DFT results

HSE06 hybrid DFT gives Nb_Zr (next to 1 Al, 12 Ni and 3 Zr) in Zr3Ni8Al [Cm, No. 8] (1 in 9) a near-Fermi-level density of states (DOS, window half-width ≈ 0.4 eV) of 0.525 states/eV per atom.